Calculated properties

non-crystalline In–Ga–Zn oxide with [In]:[Ga]:[Zn] = 1:2:1, O atom (bonded to 1 In and 2 Ga at 1.86 to 2.16 Å) (the lower in coupling of 2 such), quenched structure 4, no defects / HSE06 on r²SCAN geometries (remark: such values missed their lab check; a learned potential made the glass) / ¹⁷O quadrupole coupling C_Q (eQV_zz/h): 5.98 MHz
zinc-blende SiGe (F-43m), interstitial P, an ordered alloy, in the lowest form on its migration path / HSE06 (remark: a rival form or path lies close; not checked against measurements) / algebraically smallest eigenvalue of P_ij, the elastic dipole tensor, in the -1 charge state with E_F at the valence-band edge (positive if the crystal expands): 3.0 eV / middle of the three eigenvalues of the elastic dipole P, charge state q = -1, Fermi level pinned at the VBM, P > 0 for expansion: 5.7 eV / largest principal elastic dipole component, q = -1, Fermi level referenced to and set at the VBM (positive sign for lattice dilation): 21.2 eV
Zr2Al2O7 in the amorphous state, reaction Zr-O + HF → Zr-F + H-O of one molecule with one Zr-O bond, for one 2.12 Å bond chosen for a low-energy transition state, attacked Zr bonded to 6 O, leaving O bonded to 2 Al and 1 Zr at 108° and 130° to that bond / PBE0-D3(BJ) on r²SCAN+rVV10 geometries (remark: a learned potential made the glass) / theoretical zone-centre energy gap of the cell prior to the molecule's arrival: 6.20 eV
bare a-InGaZnO4, surface Ga atom (bonded to 3 O, and to Cl of the adsorbate; 1.9 Å below the adsorbate-free surface's top heavy atom) beside reacted SiH2Cl2 (split into ClH2Si (on O and Zn) and Cl (on Ga)), adsorbed at an areal density of 0.86/nm² / r²SCAN ΔSCF on r²SCAN+rVV10 geometries (remark: its lab check passed, but had no case like this; one small patch, and a learned potential made the glass; its calibration, in a metal, may not carry over; other products may be lower) / Ga 2p3/2 binding energy (referenced to the vacuum level of the adsorbate-free surface, calibrated to one measured line): 1123.33 eV
thermal ALD of CoAl on Al/Co-terminated CoAl(110) from Co(CO)3(NO), then Al(CH3CH(CH2)CH3)3, doses: 10 Pa for 2 s then 100 Pa for 10 s, with 5 s purges / a mean-field microkinetic model on RPBE//rev-vdW-DF2 (worse than guessing on published processes) (remark: this model missed its lab check; growth from the precursor alone may be false; the model has no sink for the precursor's carbon, so any that stays limits growth; saturation is unsure, as dense layers rebuild the surface; no growth of CoAl, with solid AlN favoured; that may be false, as this functional puts deposition too far uphill; not yet steady) / net Al gain per ALD cycle at a substrate temperature of 100 °C: 0.00 atoms/nm² / net Co gain per ALD cycle at a substrate temperature of 100 °C: 0.0086 atoms/nm² / net Al gain per ALD cycle at a substrate temperature of 200 °C: 0.00 atoms/nm² / net Co gain per ALD cycle at a substrate temperature of 200 °C: 0.049 atoms/nm²
initially bare NiAl(110), after adsorbing 4.3 Cl per nm², reaction Cl(g) → Cl(surface), 0.92 nm² cell / rev-vdW-DF2//r²SCAN+rVV10 (remark: r2SCAN+rVV10 missed its lab check) / mean energy change of the reaction on going from zero to this coverage: -3.33 eV
clean Si0.75Ge0.25(001)-(2×1) strained to Si (−1.0%), reaction SiH3CH3(g) → SiH2CH3* + H* (dissociative adsorption) at the two atoms of one dimer (bare Si and bare Si), 2.36 nm² surface cell / transition-state theory on rev-vdW-DF2//r²SCAN+rVV10 (remark: r2SCAN+rVV10 missed its lab check on barriers; one random arrangement of the alloy) / base-10 logarithm of the rate constant (s⁻¹) at 800 °C, with the adsorbed state as the initial state: 10.4 / base-10 logarithm of the rate constant (s⁻¹) at 1000 °C, with the adsorbed state as the initial state: 10.7
C2H4 on Mo/N-terminated β-Mo2N(001) / r²SCAN+rVV10//rev-vdW-DF2 (remark: the same calculation in rev-vdW-DF2 missed its lab check) / E_ads (negative if bound): -1.69 eV / energy of formation from CH4(g) and H2(g): 0.93 eV
non-crystalline In–Ga–Zn oxide with [In]:[Ga]:[Zn] = 4:2:3, Ga atom (bonded to 5 O at 1.87 to 1.99 Å), quenched structure 6, no defects / r²SCAN with semicore states (remark: such values missed their lab check; a learned potential made the glass) / ⁷¹Ga quadrupole coupling C_Q (eQV_zz/h): 15.8 MHz
interstitial carbon impurity at the Σ17 asymmetric grain boundary (1 -5 5)/(-7 -1 1) in body-centred cubic molybdenum, misorientation angle 61.9°, MLIP stability rank 27/64 (rank 1 most stable), solute coverage 0.71 atoms/nm² / PBEsol + Landauer transport (remark: the same calculation in r2SCAN missed its lab check on pure metals' clean boundaries) / solute-induced increase in specific grain boundary resistance: -0.003 fΩ m² / area-specific resistance: 0.896 fΩ m² / average electron reflection coefficient, incident from the (1 -5 5) grain: 51.5 % / average electron reflection coefficient, incident from the (-7 -1 1) grain: 53.9 % / G/A (Landauer): 0.5883 ×10¹⁵ S/m²
Σ59 (7-13)[11-2] symmetric tilt grain boundary in fcc Cu / r²SCAN + Landauer transport (remark: this method missed its lab check) / area-specific resistance: 0.151 fΩ m² / mean probability of electron backscattering at the interface: 14.8 % / G/A (Landauer): 0.9786 ×10¹⁵ S/m²
dissociative electron ionisation of an isolated GeH2I molecule giving neutral GeHI, H⁺ and 2 outgoing electrons / r²SCAN-D4//ωB97X-D3(BJ) (remark: not checked against measurements) / thermochemical reaction threshold ΔE(0 K): 15.67 eV
bilayer of α-In2Se3 (fourfold side down) on α-In2Se3 (fourfold side up) with its upper layer shifted 5/6 of the cell's long diagonal from AcBbA AcCbA stacking, sites lettered from the bottom, anions in capitals, AcBbA BaAcB is at 1/3 / r²SCAN+rVV10 (remark: not checked against measurements) / energy relative to AcBbA BaAcB stacking: 52.43 meV per unit cell / interlayer spacing d (between the facing atomic planes): 3.462 Å
non-crystalline In–Ga–Zn oxide with [In]:[Ga]:[Zn] = 3:2:1, In atom (bonded to 5 O at 2.03 to 2.36 Å), quenched structure 2, no defects / r²SCAN with semicore states (remark: such values missed their lab check, which had only other elements; a learned potential made the glass) / C_Q(¹¹⁵In): -176 MHz
polar orthorhombic (Pca21) Hf0.5Zr0.5O2 with Fe on 12.5% of the cation sites and compensating vacancies on 3.12% of the O sites, stress-free, one quasi-random Hf14Zr14Fe4O62 cell / r²SCAN (remark: not checked against measurements) / B_H: 179 GPa / Hill average of the shear modulus, μ_H: 84 GPa
free-standing (101) slab of polar orthorhombic (Pca21) ZrO2 with 8 cation layers, polar direction c, strained -1.5% along both in-plane directions, compensating ions added per 36 Å² cell: 1 OH⁻ on the positive side, 1 H⁺ on the negative side / r²SCAN+rVV10 (remark: not checked against measurements) / ⟨q_Bader⟩ of cations in cation layer 1 (numbered from the surface that P points to): 2.61 e / ⟨q_Bader⟩ of cations in cation layer 2 (numbered from the surface that P points to): 2.66 e / ⟨q_Bader⟩ of cations in cation layer 3 (numbered from the surface that P points to): 2.68 e / ⟨q_Bader⟩ of cations in cation layer 4 (numbered from the surface that P points to): 2.68 e / ⟨q_Bader⟩ of cations in cation layer 5 (numbered from the surface that P points to): 2.68 e / ⟨q_Bader⟩ of cations in cation layer 6 (numbered from the surface that P points to): 2.68 e
CF/Co(0001) / optB88-vdW//rev-vdW-DF2 (remark: the same calculation in rev-vdW-DF2 missed its lab check) / E_f [CH4(g)/HF(g)/H2(g) reference]: 1.52 eV
bare Ir(111), etch step HCl(g) → Cl (on 1 Ir) + H (on 1 Ir) (HCl breaking its H-Cl bond), 1.02 nm² cell / r²SCAN+rVV10 / r(Cl-H) at the TS, bond broken: 1.37 Å / ν_imag of the transition state (lower bound): 185 1/cm
the gas-phase reaction HfH(NMe2)3 → HfH(NMe2)2 + NMe2 / ωB97M-V//PBE0-D3(BJ) (remark: not checked against measurements) / bond dissociation energy at 298 K (as an enthalpy): 413.6 kJ mol⁻¹ / Gibbs free energy of reaction at 298 K and 1 bar: 355 kJ mol⁻¹ / Gibbs free energy of reaction at 500 K and 1 bar: 314 kJ mol⁻¹ / Gibbs free energy of reaction at 700 K and 1 bar: 274 kJ mol⁻¹
amorphous In-Ga-Zn oxide (In:Ga:Zn = 1:1:2), O atom (bonded to 2 In and 2 Zn; 3.34 Å from the defect) at interstitial H (charge +1; as a hydroxyl; nearest metals Zn at 2.6 Å, In at 2.6 Å, In at 2.8 Å, Zn at 2.8 Å and Ga at 3.0 Å) / r²SCAN (remark: such values missed their lab check; a learned potential made the glass; the sign means little, as η is near 1) / ¹⁷O quadrupole coupling C_Q (eQV_zz/h): -3.68 MHz / EFG asymmetry parameter η: 0.96
antipolar orthorhombic (Pbca) ZrO2 with Si on 6.25% of the cation sites, clamped to the polar phase's (001) plane at +1% biaxial strain, in its own lowest orientation, one quasi-random Zr30Si2O64 cell / r²SCAN+rVV10 / ECN(Si): 4.3 / mean bond distance of Si to its bonded neighbours: 1.721 Å / ECN(Zr): 6.7 / mean bond distance of Zr to its bonded neighbours: 2.154 Å / ECN(O): 3.1 / mean bond distance of O to its bonded neighbours: 2.099 Å
second intermediate in the aqueous cleavage of the Si-N bond of SiH-NH at a corner of the cage Si4(NH)6, whose other corners bear H (a cluster model of silicon nitride) by acid hydrolysis with H3O⁺, 3 further explicit waters, etchant at 1 mol/L, associative path; at this point: adduct / B3LYP-D4/C-PCM (remark: a structure keeps a stray imaginary mode) / Si-N bond distance (bond to the leaving group): 2.119 Å / internuclear separation R(Si–O) of the new bond: 1.853 Å / ∠(new bond, bond to LG): 170 degrees
Al (aluminium) (Fm-3m), free-standing [100] NW (diameter 1.27 nm), 32 atoms/cell / PBEsol on rescaled r²SCAN geometries (remark: this method missed its lab check on elements' work functions) / workfunction ϕ: 4.25 eV
1 ML H(fcc)/Ru(0001), N atom (bonded to 2 C) of intact adsorbed 1,2,4-triazole, adsorbed at an areal density of 0.99/nm² / PBEsol ΔSCF on r²SCAN+rVV10 geometries (remark: its lab check passed, but had no case like this; a charge-transfer final state, so the main line may lie higher) / Fermi-referenced N 1s XPS binding energy calibrated to a single measured peak: 399.10 eV